[GGA-PBEsol] CoAg [Amm2]: density of states within about 0.4 eV of the Fermi level = 1.161 states/eV per atom, spin polarisation near the Fermi level = -72.26 %, largest spin moment on one atom = 1.796 μB